First-principles data

Within r²SCAN, substitutional Fe on the Pt site (next to 3 S and 3 Se) in a sheet of VPt₃S₄Se₄ (1-in-9 replacement) is found to have a ΔE_sub of 0.74 eV.
Within MACE-MPA-0 (machine-learned potential), the (0001) surface of Ag2Cu3 (space group R-3m) (10.7 Å film) is found to have a surface energy of 0.64 J m⁻².